wurtzite SiC, selenium-for-silicon substitution, on 1 of 18 sublattice sites / DFT-r2SCAN / unit cell dimension a: 3.107 angstrom / cell length c: 5.071 angstrom / avg. dopant–NN distance (4 neighbors): 2.115 angstrom / volumetric strain based on volume per atom: 2.605 %
ordered Hf0.75Ti0.25O2 in P-43m, neutral oxygen interstitial, calculated in a cell of 24 atoms / DFT-HSE06 / calculated widest band gap in the vicinity of the Fermi level: 4.922 eV / calculated electronic gap between occupied and empty levels: 4.922 eV